Computed values

When an O vacancy with added 2 F near the interface of amorphous HfO2 on amorphous InGaZnO4 (6.3 Å into the amorphous InGaZnO4 from interface 1) is calculated with HSE06 (remark: one site in one model; a nearby site is lower; a lower state of another sort isn't counted; a lower structure may be missing; not checked against measurements), the passivation reaction energy referenced to F2 molecules, with the Fermi level at mid-gap of amorphous InGaZnO4 (negative = exothermic) is -4.91 eV and the passivation reaction energy using 2 HF as the source and giving off H2 (negative for exothermic), with EF at mid-gap of amorphous InGaZnO4 is 0.90 eV.
When the zinc–cesium neutral-atom pair in isolation (lowest potential curve found, separated-atom asymptote set to zero) is calculated with scalar-relativistic LDA (remark: not checked against measurements), the interaction energy at a separation of 1.3 Å is 50.73 eV, the interaction energy at a separation of 1.4 Å is 34.89 eV, the interaction energy at a separation of 1.5 Å is 24.27 eV, the interaction energy at a separation of 1.6 Å is 17.08 eV, the interaction energy at a separation of 1.8 Å is 8.796 eV and the interaction energy at a separation of 2 Å is 4.778 eV.
We ran LAK + Landauer transport on interstitial O at the asymmetric 22° grain boundary (10 -9 -1 7)/(5 -11 6 7) in hcp Ru (site ranked 100 of 136 from the most stable by a learned potential, 0.84 solute atoms per nm²) (remark: the same calculation in r2SCAN missed its lab check on pure metals' clean boundaries) and found that its excess specific resistance relative to the clean boundary is 0.043 fΩ m², its specific resistance is 0.707 fΩ m², its average reflection probability R for electrons incident from the (10 -9 -1 7) grain is 52.4 %, its average reflection probability R for electrons incident from the (5 -11 6 7) grain is 53.5 % and its area-normalized Landauer conductance is 0.7491 ×10¹⁵ S/m².
When atomic F on the Cu(111) surface (2.0 F atoms/nm², most stable site) is calculated with RPBE on rescaled rev-vdW-DF2 geometries (remark: the same calculation in rev-vdW-DF2 missed its lab check on pure metals), the adsorption energy (F taken from gaseous HF minus ½ H2, negative if exothermic) is -0.06 eV.
When e + YFCl2 → F + YCl2+ + 2e (dissociative ionization, gas phase) is calculated with CCSD(T)//ωB97X-D3(BJ) (remark: not checked against measurements), the thermochemical reaction threshold ΔE(0 K) is 13.47 eV.
When the reaction Al(CH3)2BrCl* + TiBr3* → Ti(CH3)Br3* + Al(CH3)BrCl* on the Al-terminated Al3Ti(110) surface is calculated with RPBE//rev-vdW-DF2 (remark: the program warned about an electronic state; the saddle is only one stage's, and another may be higher; DFT didn't follow the whole path), the ETS − EIS, with the reactants adsorbed separately as the initial state is 1.15 eV.
We ran transition-state theory on HSE06-D3(BJ)//r2SCAN+rVV10 on the reaction O-Ru(C5H5)* + H2 → O-RuH* + CpH (co-reactant's ligand exchange; following O-H* + RuCp2 → O-Ru(C5H5)* + CpH; the grafted Ru is bonded to one O and one OH of the surface) on OH-terminated α-cristobalite SiO2(101), 4.9 single SiOH/nm² (slab model with a 1.63 nm² lateral cell) (remark: r2SCAN+rVV10 missed its lab check on barriers; a spin crossing wasn't calculated; the products lie above the transition state) and found that its log₁₀ of the rate of crossing the barrier from the gas, per free site, in s⁻¹, at p = 1 Torr and T = 100 °C is -13.5, its log₁₀ of the rate of crossing the barrier from the gas, per free site, in s⁻¹, at p = 1 Torr and T = 200 °C is -10.0, its log₁₀ of the rate of crossing the barrier from the gas, per free site, in s⁻¹, at p = 1 Torr and T = 300 °C is -7.7, its log₁₀ of the rate of crossing the barrier from the gas, per free site, in s⁻¹, at p = 1 Torr and T = 400 °C is -6.0, its log10 of the rate constant in s⁻¹ from the adsorbed state at 100 °C is -8.1 and its log10 of the rate constant in s⁻¹ from the adsorbed state at 200 °C is -3.7.
We ran r2SCAN+rVV10 on Sc-doped m-HfO2 (P21/c), 18.8 cat% Sc, with 4.69% compensating O vacancies (zero external stress, random alloy modelled by one Hf26Sc6O61 SQS) (remark: not checked against measurements; the polar phase is strongly distorted; a more distorted form of the stress-free polar phase is lower) and found that its energy difference from the polar Pca2_1 phase, E − E(Pca2_1) is -44.7 meV per formula unit.
We ran LAK on InTe (Fm-3m) (r2SCAN structure) (remark: without dispersion, so weakly bound layers or chains may lie too far apart) and found that its average carrier speed at the Fermi level is 10.8 ×10⁵ m/s.
We ran RPBE//rev-vdW-DF2 on an adlayer of Me-amd on Al-terminated θ-CuAl2(001) (1.83 nm² cell, Me-amd: N,N'-dimethylacetamidinate) (remark: not checked against measurements) and found that its integral formation energy per adsorbate at 0.5 nm⁻² coverage, vs. CH4(g), NH3(g) and H2(g) is 4.07 eV, its integral formation energy per adsorbate at 1.1 nm⁻² coverage, vs. CH4(g), NH3(g) and H2(g) is 4.19 eV, its integral formation energy per adsorbate at 1.6 nm⁻² coverage, vs. CH4(g), NH3(g) and H2(g) is 4.28 eV, its integral formation energy per adsorbate at 2.2 nm⁻² coverage, vs. CH4(g), NH3(g) and H2(g) is 4.32 eV, its integral formation energy per adsorbate at 2.7 nm⁻² coverage, vs. CH4(g), NH3(g) and H2(g) is 4.65 eV and its integral formation energy per adsorbate at 3.3 nm⁻² coverage, vs. CH4(g), NH3(g) and H2(g) is 4.95 eV.
We ran HSE06 on r2SCAN+rVV10 geometries on zinc blende GaN doped with 33.3% Nd on the cation sites (zero external stress, random alloy modelled by one Ga32Nd16N48 SQS) (remark: not checked against measurements; sensitive to the k-mesh or electronic state) and found that its relative energy (wurtzite phase = 0) is 59.1 meV per formula unit.
We ran r2SCAN on an isolated [100] nanowire with a diameter of 0.64 nm, made of PtSi (Pnma) (12 atoms per unit cell, composition Pt6Si6) (remark: not checked against measurements; partly reconstructed from the ideal cut) and found that its per-atom excess energy E_exc vs. bulk (0 K) is 0.908 eV/atom and its excess energy normalized by the nominal surface area at 0 K is 1.54 J/m^2.
When a Ga atom (neighbours O at 1.88, 1.92, 2.00 and 2.01 Å; H at 1.68 Å; nearest metal Zn at 2.77 Å; 1.68 Å from the defect) at interstitial H (charge -1; as H on metal; nearest metals Ga at 1.7 Å, Zn at 1.8 Å, Ga at 3.1 Å, In at 3.4 Å and In at 3.5 Å) in InGaZnO4 in a low-density amorphous state at 4.75 g/cm³ is calculated with HSE06 on r2SCAN geometries (remark: such values missed their lab check; a learned potential made the glass; usually not the lowest form at this charge), the C_Q(⁷¹Ga) is 16.2 MHz and the EFG asymmetry parameter η is 0.20.
When a Ga atom (bonded to 4 O; 3.25 Å from the defect) at an O vacancy (charge 0; the missing O was bonded to 1 Ga and 2 Zn; nearest metals Zn at 1.4 Å, Ga at 1.5 Å, Zn at 2.2 Å, Ga at 3.2 Å and Ga at 3.5 Å) in amorphous Ga-Zn oxide (Ga:Zn = 1:2) is calculated with HSE06 on r2SCAN geometries (remark: such values missed their lab check; a learned potential made the glass), the C_Q(⁷¹Ga) is 23.9 MHz.
When C substituting Si at the Σ3 (112)[1-10] symmetric tilt GB in Fm3̄m fluorite CoSi2 (solute on the Si site 2.6 Å away from the interface plane, boundary area of 1.04 nm² per solute atom) is calculated with r2SCAN (remark: not checked against measurements), the segregation energy relative to a substitutional site in bulk CoSi2 (negative = favorable segregation) is -0.81 eV.
We ran r2SCAN+rVV10 on SrZrO3 (perovskite, 8 f.u. cell, 6 Ba in place of Sr) (P21/m, one SQS, σij = 0) (remark: not checked against measurements; its symmetry isn't settled) and found that its largest oxygen shift from the ideal position is 0.32 Å.